[PBEsol ΔSCF on r2SCAN+rVV10 geometries] am-SiO₂ with a surface OH concentration of 4.1 per nm², C atom (in a molecule with no bond to the surface; bonded to 2 C; one of 2 alike) of intact adsorbed 3-hexyne, surface concentration Γ = 0.69 nm⁻² (remark: its lab check passed, but had no case like this; one small patch, and a learned potential made the glass; the surface is metastable, as it has a lower form): C 1s BE (vs. E_vac of the adsorbate-free surface, one-point calibration to experiment) = 290.46 eV
[r2SCAN with HSE06 band edges] IGZO (ZnInGaO₄) in R3m, Na substituting for Zn, optimal growth conditions for doping, Na at -2.34 eV and Zn at -2.18 eV on a chemical-potential scale where the pure elements are 0 (remark: not checked against measurements): defect formation energy at the valence band maximum (q = +1) = 2.60 eV, defect formation energy at the valence band maximum (q = -1) = 3.27 eV, defect formation energy E^f for a mid-gap Fermi level = 1.75 eV
[rev-vdW-DF2] splitting of surface-bound PF into adsorbed fluorine and phosphorus atoms on Ru(0001) (remark: not checked against measurements): reaction energy with each species adsorbed separately = 0.04 eV
[transition-state theory on rev-vdW-DF2//r2SCAN+rVV10] Si(111), with one H on each top Si atom, etch step H(g) → H (on the site's own Si), with the surface's Si-Si (the named bond) parted, which frees SiH2(OH)2 (the first reaction of H• near the Si-Si back bond of (*Si)SiH(OH)2), 1.15 nm² cell (remark: r2SCAN+rVV10 missed its lab check on barriers; another bond may react more easily; semilocal DFT tends to lower or remove radicals' barriers): log10 of the rate in s⁻¹ at which a free site reacts over the barrier with the gas at 1 Torr, 25 °C = 4.5, log10 of the rate in s⁻¹ at which a free site reacts over the barrier with the gas at 1 Torr, 250 °C = 4.6, log10 of the rate in s⁻¹ at which a free site reacts over the barrier with the gas at 1 Torr, 600 °C = 4.7